First-principles data

| crystal | space group | method | mean distance from the Cd site to its 4 nearest neighbours [Å] |
|---|---|---|---|
| BeCd3Te3S | Cm | r²SCAN | 2.767 |
| Cd<sub>2</sub>MgSe<sub>2</sub>Te | Cm | r²SCAN | 2.723 |
| Zn<sub>4</sub>Cd<sub>2</sub>S<sub>2</sub>TeSe<sub>3</sub> | C2 | r²SCAN | 2.591 |
| Cd<sub>2</sub>SnTl<sub>2</sub>Te<sub>4</sub> | C2/m | r²SCAN | 2.880 |
| CdZnPd<sub>4</sub>Ca<sub>4</sub> | C2/m | r²SCAN | 2.736 |
| Cd<sub>6</sub>Se<sub>4</sub>TeS | Cm | r²SCAN | 2.670 |